Calculated properties

formula; symmetry; theory; remark; result
trigonal BaSrAu₂In₂; P-3m1, #164; DFT-r2SCAN; -; "Au–In nearest-neighbor distance 2.82 Å; Sr–Au nearest-neighbor distance 3.39 Å; Ba–In nearest-neighbor distance 3.65 Å"
tetragonal LaBi₂O₄Te; P4/mmm, #123; DFT-r2SCAN; -; "absorption cross section per unit volume of a small sphere in water from 400 to 700 nm 3.5 μm²/μm³; absorption cross section per unit volume of a small sphere in water from 700 to 1350 nm 17 μm²/μm³"
HfNb6Cl18; R-3; DFT-HSE06; -; "calculated smallest valence-to-conduction band separation at the same k-point 1.55 eV; calculated band-gap energy (incl. SOC) 1.47 eV; calculated E_g^dir (with SOC) 1.51 eV"
hexagonal K₅Pu₃O₁₂; P-62m, #189; r2SCAN+U; -; magnetic moment at the Pu site 1.65 μB
La2Mg6Ga3; P-62m; DFT-r2SCAN; -; product of resistivity and electron mean free path along the least favourable axis 30.8 ×10⁻¹⁶ Ω m²
ScAg4In; F-43m; DFT-r2SCAN; -; "electric field gradient V_zz at Sc 0.00 ×10²¹ V/m²; electric field gradient V_zz at Ag -9.74 ×10²¹ V/m²; asymmetry parameter of the electric field gradient at Ag 0.00; electric field gradient V_zz at In 0.00 ×10²¹ V/m²"
orthorhombic YBi₂TaO₈; Cmmm, #65; DFT-r2SCAN; -; "mean net atomic charge of Y from Bader analysis 2.29 e; mean net atomic charge of Bi from Bader analysis 2.28 e; mean net atomic charge of Ta from Bader analysis 3.02 e; mean net atomic charge of O from Bader analysis -1.23 e"
rhombohedral AgAu₈Zn₆; R-3, #148; DFT-r2SCAN; -; product of resistivity and electron mean free path along the least favourable axis 16.8 ×10⁻¹⁶ Ω m²
triclinic Sn₂B₂O₅; P1, #1; DFT-r2SCAN; -; bulk elastic modulus 51 GPa
cubic ScAuGe; F-43m, #216; DFT-HSE06; -; calculated VBM–CBM gap 0.50 eV
orthorhombic CsCuHfS₃; Cmcm, #63; r2SCAN with spin–orbit coupling; -; "valence-band spin splitting Δ_v 0.00 meV; linear spin-splitting coefficient for holes 0.00 eV Å; spin splitting Δ_CB 0.00 meV; linear spin-splitting coefficient of the conduction band 0.00 eV Å"
hexagonal CsCdCl₃; -; r2SCAN+rVV10 shifted to the HSE06 gap; -; "lowest photon energy with direct absorption coefficient α_dir ≥ 1 μm⁻¹ 4.53 eV; calculated offset of the absorption onset above the band gap 0.52 eV; lowest photon energy with direct absorption coefficient α_dir ≥ 10 μm⁻¹ 5.89 eV; direct contribution to the absorption coefficient at 589 nm 0.00 per μm; ideal solar cell efficiency for a 0.5 μm thick absorber with direct absorption only 0.0 %"
orthorhombic CaPdZn₂; Cmcm, #63; DFT-r2SCAN; metallic, and in good metals electrons carry most of the heat; "B/G 3.00; longitudinal wave speed c_L 3.81 km/s; transverse elastic wave velocity v_t 1.83 km/s; average acoustic velocity 2.06 km/s; characteristic Debye temperature Θ 231 K; minimal lattice thermal conductivity (k_min) 0.59 W m⁻¹ K⁻¹"
cubic AgZn₄Al; F-43m, #216; DFT-r2SCAN; -; "mean net atomic charge of Ag from Bader analysis -0.23 e; mean net atomic charge of Zn from Bader analysis -0.10 e; mean net atomic charge of Al from Bader analysis 0.63 e"
Sr3WO6; Cc; r2SCAN shifted to the HSE06 gap; -; "lowest photon energy with direct absorption coefficient α_dir ≥ 1 μm⁻¹ 4.84 eV; calculated offset of the absorption onset above the band gap 0.27 eV; lowest photon energy with direct absorption coefficient α_dir ≥ 10 μm⁻¹ 5.13 eV; direct contribution to the absorption coefficient at 589 nm 0.00 per μm; ideal solar cell efficiency for a 0.5 μm thick absorber with direct absorption only 0.0 %"
tetragonal Zn₂PI; I-42d, #122; r2SCAN+rVV10; -; formation energy per atom -0.43 eV per atom
monoclinic Ba₃Al₂As₄; C2/c, #15; r2SCAN+rVV10; -; "electron occupation of the 5p subshell per barium atom 6.0; Ba 5p-band center vs. VBM (occupied states) -13.31 eV; electron occupation of the 3p subshell per aluminum atom 1.9; electron occupation of the 4s subshell per arsenic atom 1.6; As 4s-band center vs. VBM (occupied states) -9.97 eV; electron occupation of the 4p subshell per arsenic atom 4.5"
cubic K₄PbNp₃O₁₂; Im-3m, #229; DFT-r2SCAN; -; bulk elastic modulus 104 GPa
orthorhombic Fr₂HgSe₂; Pbam, #55; r2SCAN+rVV10; -; "electron occupation of the 5d subshell per mercury atom 9.9; Hg 5d-band center vs. VBM (occupied states) -6.59 eV; electron occupation of the 4p subshell per selenium atom 5.1; Se 4p-band center vs. VBM (occupied states) -0.97 eV"
RbCuAuCl6; P1; r2SCAN+rVV10; -; "magnitude of the spin contribution to the copper magnetic moment in the presence of SOC 0.56 μB; total spin moment M_spin with spin–orbit coupling (SOC) 1.00 μB per formula unit"
hexagonal ZnTi₄N₂S; P-6m2, #187; DFT-r2SCAN; -; "electron occupation of the 3p subshell per sulfur atom 4.6; occupied S 3p band center relative to the Fermi level -5.66 eV"
triclinic Cd(SH)₂; P-1, #2; DFT-HSE06; -; calculated VBM–CBM gap 3.47 eV
monoclinic NaNbO₂F₂; P2₁/c, #14; DFT-HSE06; -; calculated VBM–CBM gap 4.98 eV
La2InSi2; P4/mbm; DFT-r2SCAN; -; average interband ε₂ between 800 and 2500 nm 28